Simulation summary

[HISS] Se-substituted N dangling bond (two Si and one Al back-bond) near the interface of Si₃N₄ grown on the polar faces of Al₀.₂₅Ga₀.₇₅N, a-Si₃N₄, 1.1 Å from interface 1 on metal-polar Al₀.₂₅Ga₀.₇₅N(0001) (remark: one site in one model; a metastable level in HSE06; involves a charge at which the stack's own anions bond to each other; the defect moves or rebonds away from this site; the carrier is trapped on other atoms nearby; the same calculation in HSE06 missed its lab check): E(+2/+1) − E_V, with E_V of Al₀.₂₅Ga₀.₇₅N = 1.13 eV
[TASK] interstitial H near the interface of Al2O3 on Al0.25Ga0.75N(0001), 2.1 Å into the amorphous Al2O3 from interface 2, the N face, (000-1), of Al0.25Ga0.75N against Al2O3, bonded to 1 O at charge +1, bonded to 2 Al at charge -1 (remark: one site in one model; one charge is only metastable; the same calculation in HSE06 missed its lab check): E(+1/0) − E_V, with E_V of Al₀.₂₅Ga₀.₇₅N = 3.94 eV
[TASK] Al vacancy near the SiO₂/polar-Al₀.₂₅Ga₀.₇₅N interfaces, depth 5.9 Å into Al₀.₂₅Ga₀.₇₅N from interface 1 (metal-face Al₀.₂₅Ga₀.₇₅N(0001)/SiO₂ interface), bonded to 4 N (remark: one site in one model; the defect moves or rebonds away from this site; not converged with the cell's size; an unsure charge correction; a broken-symmetry spin state; the same calculation in HSE06 missed its lab check): E(+3/0) − E_V, with E_V of Al₀.₂₅Ga₀.₇₅N = 0.24 eV